IrCo2NiAl4 (P4/mmm) by PET-OMat-S (machine-learned potential) -> minimum optical phonon frequency ω_min at the Γ point (imaginary modes negative) 96.03 cm-1
Na2HgO2 (I4/mmm), +2.4% shear deformation between [100] and [001] by PBE -> minimum optical phonon frequency ω_min at the Γ point (imaginary modes negative) 108.0 cm-1
iridium monosilicide (IrSi) (P213) by SevenNet-0 (machine-learned potential) -> minimum optical phonon frequency ω_min at the Γ point (imaginary modes negative) 91.12 cm-1
β-lead fluoride by PBEsol -> minimum optical phonon frequency ω_min at the Γ point (imaginary modes negative) 122.9 cm-1, mean clamped-ion dielectric constant 3.357, n_avg (long-wavelength limit, mean over directions) 1.832, birefringence (ne − no) 0.000 [expt.: electronic permittivity 2.9 (fluorite, approximate value), refractive index 1.7649 (cubic, single crystal, at 600 nm)]
zinc blende cadmium sulfide, uniaxial strain ∥ [001]: -1% by PBEsol -> minimum optical phonon frequency ω_min at the Γ point (imaginary modes negative) 233.2 cm-1
Cd6Se5Te (R3) by bond-order (force field) -> minimum optical phonon frequency ω_min at the Γ point (imaginary modes negative) 47.70 cm-1
rutile SnO2 (P42/mnm), +1.5% uniaxial strain along [100] by SevenNet-l3i5 (machine-learned potential) -> minimum optical phonon frequency ω_min at the Γ point (imaginary modes negative) 115.9 cm-1
ordered Sn0.25Ge0.25Si0.5O2 (Pmmm) by PBEsol -> minimum optical phonon frequency ω_min at the Γ point (imaginary modes negative) 111.3 cm-1, mean clamped-ion dielectric constant 3.979, n_avg (long-wavelength limit, mean over directions) 1.995
1T-hafnium diselenide, (0001) biaxial strain, ε∥ = -1.5%, ε⊥ = 0 by PBE+D3(BJ) -> minimum optical phonon frequency ω_min at the Γ point (imaginary modes negative) 92.91 cm-1
delafossite LaCuO2 by revPBE+D3(BJ)+U -> minimum optical phonon frequency ω_min at the Γ point (imaginary modes negative) 109.0 cm-1
ordered AlSe0.5S0.5, sheet, strained +1% along both in-plane axes by r2SCAN -> minimum optical phonon frequency ω_min at the Γ point (imaginary modes negative) 77.59 cm-1
NiWO4 (P2/c), +2% uniaxial strain along [100] by r2SCAN (remark: not the ground state) -> minimum optical phonon frequency ω_min at the Γ point (imaginary modes negative) 95.14 cm-1
δ′-niobium nitride (P63/mmc), ε_biax = -1% in the (0001) plane by PBEsol -> minimum optical phonon frequency ω_min at the Γ point (imaginary modes negative) 185.3 cm-1
Na2VNbO6 (Fm-3m) by SevenNet-0 (machine-learned potential) -> minimum optical phonon frequency ω_min at the Γ point (imaginary modes negative) -222.6 cm-1
YCoGe5 (P4/mmm) by PET-OMat-S (machine-learned potential) -> minimum optical phonon frequency ω_min at the Γ point (imaginary modes negative) -61.49 cm-1
Pd3Co3Si2 (Pmmm) by SevenNet-l3i5 (machine-learned potential) -> minimum optical phonon frequency ω_min at the Γ point (imaginary modes negative) 21.96 cm-1
ordered Ga0.5Al0.5N (R-3m) by PBEsol -> minimum optical phonon frequency ω_min at the Γ point (imaginary modes negative) 135.2 cm-1
LiCaSn (P-6m2) by r2SCAN -> minimum optical phonon frequency ω_min at the Γ point (imaginary modes negative) 66.56 cm-1
ordered Hf0.25Zr0.75Si (Pm) by PET-OMat-S (machine-learned potential) -> minimum optical phonon frequency ω_min at the Γ point (imaginary modes negative) 124.7 cm-1
NbTaC2 (P4/mmm) by LDA -> minimum optical phonon frequency ω_min at the Γ point (imaginary modes negative) 181.6 cm-1
BaCaSn2O6 (Fm-3m) by PBEsol -> minimum optical phonon frequency ω_min at the Γ point (imaginary modes negative) -198.0 cm-1
LaBi2FeO6 (R3) by PET-OMat-S (machine-learned potential) -> minimum optical phonon frequency ω_min at the Γ point (imaginary modes negative) 75.49 cm-1
titanium diselenide (TiSe2), sheet, strained -3% along both in-plane axes by vdW-DF-cx -> minimum optical phonon frequency ω_min at the Γ point (imaginary modes negative) 131.6 cm-1
Ga5AlN6 (P3m1), ε_biax = -2.4% in the (10-10) plane by PBE -> minimum optical phonon frequency ω_min at the Γ point (imaginary modes negative) 76.25 cm-1, mean clamped-ion dielectric constant 5.572, n_avg (long-wavelength limit, mean over directions) 2.360
ordered Si0.5Ge0.5 (P-3m1), (11-20) biaxial strain, ε∥ = +2.4%, ε⊥ = 0 by PET-OMat-S (machine-learned potential) -> minimum optical phonon frequency ω_min at the Γ point (imaginary modes negative) 86.16 cm-1
hafnium nitride (HfN) (P63/mmc), uniaxial strain ∥ [0001]: +0.8% by r2SCAN -> minimum optical phonon frequency ω_min at the Γ point (imaginary modes negative) 138.9 cm-1
Ag6BSi2 (P-62m) by SevenNet-0 (machine-learned potential) -> minimum optical phonon frequency ω_min at the Γ point (imaginary modes negative) 17.39 cm-1
titanium orthosilicate (TiSiO4) (Cmmm) by PBE (remark: doubtful) -> minimum optical phonon frequency ω_min at the Γ point (imaginary modes negative) 25.90 cm-1, mean clamped-ion dielectric constant 5.748
LaPb2TaO6 (Pmm2) by SevenNet-l3i5 (machine-learned potential) -> minimum optical phonon frequency ω_min at the Γ point (imaginary modes negative) -128.2 cm-1
Ba2PdHgO4 (P4/mmm) by SevenNet-0 (machine-learned potential) -> minimum optical phonon frequency ω_min at the Γ point (imaginary modes negative) 15.70 cm-1
magnesium plumbide (Mg2Pb) (Fm-3m), ε_biax = +1.5% in the (001) plane by PET-OMat-S (machine-learned potential) -> minimum optical phonon frequency ω_min at the Γ point (imaginary modes negative) 157.0 cm-1
SrPbPI (Pmm2) by rev-vdW-DF2 -> minimum optical phonon frequency ω_min at the Γ point (imaginary modes negative) -27.62 cm-1